Compound, Symmetry, Functional, Remark, Magnetic moment [μB per atom]
LiMgCl3, #148, r2SCAN0, -, 0.00
SrAlPbH, R-3m, r2SCANh, -, 0.00
Bi2ThO4Se, #123, r2SCAN+rVV10, -, 0.00
YPd3Be, #221, r2SCAN, -, 0.00
TlAcS4, #125, r2SCAN, -, 0.00
Cu3PdO4, #15, r2SCAN, -, 0.12
NaPt2As2, #11, r2SCAN, -, 0.00
Au4SeS, #99, r2SCAN+D4, -, 0.00
SrCaCu, #69, PBE, -, 0.00
KLiCrO4, #173, r2SCAN, -, 0.00
NaU2Cl6, P-3, r2SCAN+rVV10, the magnetic order is undecided, 0.78
LaAlHfO5, C2/c, PBE, -, 0.00
Sc3Mn3SiP2, #189, r2SCAN, -, 0.88
Rh2TiAl, Fm-3m, r2SCAN, -, 0.00
Fe3Cr3O8, R-3m, r2SCAN+U, -, 0.29
SrMn3O6, #146, r2SCAN, -, 0.50